Calculated properties

- Y<sub>5</sub>IrTe<sub>4</sub> (yttrium iridium telluride) [I4/mmm]: r2SCAN+rVV10 (remark: metallic, and in good metals electrons carry most of the heat) Pugh ratio (K/G) 1.79, longitudinal sound velocity 4.08 km/s, shear sound velocity 2.31 km/s, average sound velocity 2.57 km/s, Debye characteristic temperature 252 K, minimal lattice thermal conductivity (k<sub>min</sub>) 0.53 W/m·K
- Sc<sub>4</sub>PdPtCu<sub>2</sub> intermetallic [R-3m]: DFT-r2SCAN (remark: metallic, and in good metals electrons carry most of the heat) Pugh ratio (K/G) 2.83, longitudinal sound velocity 4.84 km/s, shear sound velocity 2.37 km/s, average sound velocity 2.67 km/s, Debye characteristic temperature 307 K, minimal lattice thermal conductivity (k<sub>min</sub>) 0.80 W/m·K
- L12 Al<sub>3</sub>Lu: DFT-r2SCAN (remark: metallic, and in good metals electrons carry most of the heat) Pugh ratio (K/G) 1.17, longitudinal sound velocity 5.66 km/s, shear sound velocity 3.58 km/s, average sound velocity 3.94 km/s, Debye characteristic temperature 448 K, minimal lattice thermal conductivity (k<sub>min</sub>) 1.0 W/m·K
- K<sub>2</sub>HgO<sub>2</sub> (potassium mercury oxide) [I4/mmm]: DFT-r2SCAN Pugh ratio (K/G) 2.15, longitudinal sound velocity 3.36 km/s, shear sound velocity 1.80 km/s, average sound velocity 2.01 km/s, Debye characteristic temperature 216 K, minimal lattice thermal conductivity (k<sub>min</sub>) 0.50 W/m·K
- Rh<sub>3</sub>Ir<sub>4</sub> intermetallic [I4/mmm]: DFT-r2SCAN (remark: metallic, and in good metals electrons carry most of the heat) Pugh ratio (K/G) 1.62, longitudinal sound velocity 5.78 km/s, shear sound velocity 3.36 km/s, average sound velocity 3.73 km/s, Debye characteristic temperature 461 K, minimal lattice thermal conductivity (k<sub>min</sub>) 1.2 W/m·K
- Ag<sub>2</sub>ScF<sub>5</sub> (silver scandium fluoride) [Pnma]: DFT-r2SCAN Pugh ratio (K/G) 3.84, longitudinal sound velocity 4.11 km/s, shear sound velocity 1.81 km/s, average sound velocity 2.04 km/s, Debye characteristic temperature 258 K, minimal lattice thermal conductivity (k<sub>min</sub>) 0.78 W/m·K
- InGa<sub>3</sub>Sn intermetallic [P-1]: DFT-r2SCAN (remark: metallic, and in good metals electrons carry most of the heat) Pugh ratio (K/G) 4.44, longitudinal sound velocity 2.83 km/s, shear sound velocity 1.18 km/s, average sound velocity 1.33 km/s, Debye characteristic temperature 141 K, minimal lattice thermal conductivity (k<sub>min</sub>) 0.37 W/m·K
- Sc<sub>2</sub>MnCo<sub>5</sub>B<sub>2</sub> (scandium manganese cobalt boride) [P4/mbm]: DFT-r2SCAN (remark: metallic, and in good metals electrons carry most of the heat) Pugh ratio (K/G) 1.49, longitudinal sound velocity 6.93 km/s, shear sound velocity 4.13 km/s, average sound velocity 4.57 km/s, Debye characteristic temperature 607 K, minimal lattice thermal conductivity (k<sub>min</sub>) 1.7 W/m·K
- SrCo<sub>4</sub>As<sub>12</sub> (strontium cobalt arsenide) [Im-3]: DFT-r2SCAN (remark: metallic, and in good metals electrons carry most of the heat) Pugh ratio (K/G) 1.47, longitudinal sound velocity 5.56 km/s, shear sound velocity 3.32 km/s, average sound velocity 3.68 km/s, Debye characteristic temperature 426 K, minimal lattice thermal conductivity (k<sub>min</sub>) 1.0 W/m·K
- C<sub>30</sub>H<sub>28</sub>N<sub>2</sub>NiS<sub>4</sub> [P-1]: r2SCAN+rVV10 Pugh ratio (K/G) 3.48, longitudinal sound velocity 3.30 km/s, shear sound velocity 1.50 km/s, average sound velocity 1.69 km/s, Debye characteristic temperature 234 K, minimal lattice thermal conductivity (k<sub>min</sub>) 0.75 W/m·K
- Zr2GeSi [P21/m]: DFT-r2SCAN (remark: metallic, and in good metals electrons carry most of the heat) Pugh ratio (K/G) 1.61, longitudinal sound velocity 6.31 km/s, shear sound velocity 3.68 km/s, average sound velocity 4.08 km/s, Debye characteristic temperature 462 K, minimal lattice thermal conductivity (k<sub>min</sub>) 1.1 W/m·K
- C14H14CuN4O8 [P-1]: r2SCAN+rVV10 Pugh ratio (K/G) 2.50, longitudinal sound velocity 4.22 km/s, shear sound velocity 2.16 km/s, average sound velocity 2.41 km/s, Debye characteristic temperature 349 K, minimal lattice thermal conductivity (k<sub>min</sub>) 1.1 W/m·K
- LaIr3Si2 [Imma]: DFT-r2SCAN (remark: metallic, and in good metals electrons carry most of the heat) Pugh ratio (K/G) 1.89, longitudinal sound velocity 5.24 km/s, shear sound velocity 2.92 km/s, average sound velocity 3.25 km/s, Debye characteristic temperature 379 K, minimal lattice thermal conductivity (k<sub>min</sub>) 0.95 W/m·K
- Sc5NS4 [I4/m]: DFT-r2SCAN (remark: metallic, and in good metals electrons carry most of the heat) Pugh ratio (K/G) 1.57, longitudinal sound velocity 7.30 km/s, shear sound velocity 4.28 km/s, average sound velocity 4.75 km/s, Debye characteristic temperature 555 K, minimal lattice thermal conductivity (k<sub>min</sub>) 1.4 W/m·K
- Nb<sub>2</sub>V intermetallic [I4/mmm]: DFT-r2SCAN (remark: metallic, and in good metals electrons carry most of the heat) Pugh ratio (K/G) 4.69, longitudinal sound velocity 5.01 km/s, shear sound velocity 2.04 km/s, average sound velocity 2.31 km/s, Debye characteristic temperature 269 K, minimal lattice thermal conductivity (k<sub>min</sub>) 0.77 W/m·K
- NbCrGaC (niobium chromium gallium carbide) [P-3m1]: DFT-r2SCAN (remark: metallic, and in good metals electrons carry most of the heat) Pugh ratio (K/G) 1.56, longitudinal sound velocity 6.43 km/s, shear sound velocity 3.78 km/s, average sound velocity 4.19 km/s, Debye characteristic temperature 525 K, minimal lattice thermal conductivity (k<sub>min</sub>) 1.4 W/m·K